{"compound": "GaAl2As3", "space_group": "P63mc", "method": "r2SCAN+rVV10", "B0 [GPa]": 77}
{"compound": "half-Heusler PtSnTi", "system": "temperature: 300, mass of: Ti, mass: 91.2", "method": "Boltzmann equation in r2SCAN, with Ti's mass set to 91.2", "orientation-averaged phonon thermal conductivity at 300 K from the Boltzmann transport equation using r²SCAN and a modified mass for one element [W/(m·K)]": 14.79, "lattice thermal conductivity along the most conductive direction at 300 K (BTE, r2SCAN, atomic mass of one element changed) [W/(m·K)]": 14.79, "lowest directional κL at 300 K (r2SCAN, phonon BTE, mass of one element altered) [W/(m·K)]": 14.79, "lattice thermal conductivity anisotropy κ_max/κ_min at 300 K with one element's mass changed (BTE, r2SCAN)": 1.00, "isotopically pure average lattice thermal conductivity at 300 K (r2SCAN, BTE, one element's mass changed) [W/(m·K)]": 15.26, "average phonon linewidth-to-frequency ratio at 300 K from the r2SCAN Boltzmann transport equation with the mass of one element modified [%]": 0.45}
{"compound": "AlCsHgTe3", "space_group": "C2/c", "system": "temperature: 300", "method": "DFT-r2SCAN", "phonon thermal conductivity κph in the direction where it is highest, from the Boltzmann equation with r2SCAN at 300 K [W/(m·K)]": 0.42, "mean κ_lat at 300 K with no phonon–isotope scattering (r2SCAN phonon BTE) [W/(m·K)]": 0.33, "4-phonon to total scattering rate ratio for heat-carrying modes (phonon BTE, r2SCAN, 300 K) [%]": 20.6, "Λ at κ_cum/κL = 0.5 (r2SCAN phonon BTE, 300 K) [nm]": 5.1, "lattice thermal conductivity along the a axis at 300 K from the Boltzmann transport equation with r2SCAN [W/(m·K)]": 0.40, "phonon thermal conductivity along b at 300 K from r²SCAN Boltzmann transport calculations [W/(m·K)]": 0.42}
{"compound": "AlTa4Te4", "space_group": "Pbam", "method": "DFT-r2SCAN", "majority-minus-minority spin polarisation of the current [%]": 0.00, "lowest plasma frequency ωp along any direction [eV]": 0.52, "maximum plasma frequency (r2SCAN) [eV]": 2.44, "ρλ product [10⁻¹⁶ Ω m²]": 55.9, "minimum ρλ over the transport axes [10⁻¹⁶ Ω m²]": 23.9, "worst-axis ρλ product [10⁻¹⁶ Ω m²]": 235.2}
{"compound": "HgSn8", "space_group": "Pmm2", "system": "temperature: 300", "method": "Boltzmann equation in r2SCAN+rVV10", "average lattice thermal conductivity at 300 K from the Boltzmann transport equation with r2SCAN [W/(m·K)]": 1.54, "300 K lattice thermal conductivity (LTC) in the lowest-κ direction from r2SCAN Boltzmann transport calculations [W/(m·K)]": 0.74, "lattice thermal conductivity anisotropy ratio κ_max/κ_min at 300 K (BTE, r2SCAN)": 3.20, "mean relative phonon linewidth at 300 K (dispersion-corrected r2SCAN) [%]": 3.5, "wave-like tunneling fraction of the lattice thermal conductivity at 300 K from the Boltzmann transport equation with r2SCAN [%]": 8.58}
{"compound": "C3Si", "space_group": "C2/m", "method": "HSE06, on the structure from r2SCAN, of the electrons alone, at long wavelengths", "HSE06 birefringence": 0.462, "HSE06 refractive index": 2.059}
{"compound": "Ba2NpO6Zn", "space_group": "Fm-3m", "method": "r2SCAN+U", "magnetization M [μ_B/atom]": 0.00}
{"compound": "B4O12Si3", "space_group": "C2", "method": "r2SCAN+rVV10", "ρ [g cm⁻³]": 2.51, "energy relative to the most stable decomposition products [meV atom⁻¹]": 36, "cohesion energy [eV/atom]": 6.62}
{"compound": "PtZn4", "space_group": "I4/m", "system": "(101) surface", "method": "DFT-r2SCAN", "surface energy per unit area [J/m²]": 1.22}
{"compound": "Ra2Sb4Si", "space_group": "I-42d", "method": "DFT-HSE06", "calculated E_gap [eV]": 0.69}
{"compound": "Bi2GaO5", "space_group": "C2/c", "method": "r2SCAN+rVV10", "enthalpy of formation [eV/atom]": -1.36}
{"compound": "BeO9Ti4", "space_group": "C2/c", "method": "a fit to the RPA's screening (on r2SCAN's bands)", "inverse screening radius [Å⁻¹]": 1.43}
{"compound": "Al4LaSb5", "space_group": "P3m1", "method": "DFT-r2SCAN", "calculated smallest valence-to-conduction band separation at the same k-point [eV]": 0.56}
{"compound": "TiReC2", "space_group": "P63/mmc", "system": "(10-13) surface", "method": "DFT-r2SCAN", "workfunction [eV]": 3.85}
{"compound": "AlNbO3(012) surface", "space_group": "Pca21", "method": "DFT-r2SCAN", "remark": "may be polar", "surface energy per unit area [J/m²]": 1.66}
{"compound": "hexagonal diamond Si", "observed": "Si (cubic, Fd-3m): density 2300 kg/m³; Si (diamond structure, Fd-3m): cohesive energy 4.63 eV per atom", "method": "DFT-r2SCAN", "ρ [g cm⁻³]": 2.32, "energy relative to the most stable decomposition products [meV atom⁻¹]": 13, "cohesion energy [eV/atom]": 4.66}